Computed values

- Mg2Ir3Zn6 (C2/m), (100) surface, 8.6 Å film: GGA-PBEsol DOS within ~0.2 eV of E_F 0.484 states/eV per atom
- NbW₄CN₄ (P3m1, No. 156), substitutional phosphorus impurity at the nitrogen site (site 3 of 4), 25% P-doped: LDA DOS within ~0.4 eV of E_F 0.468 states/eV per atom
- Ba₃Ru₂NiO₉ (P-3m1, No. 164): r²SCAN (remark: not the ground state) maximum spin magnetic moment on a single atom 1.730 μ_B
- CsTiSe₂ (C2/c, No. 15): SevenNet-0 (machine-learned potential) bulk modulus B 12 GPa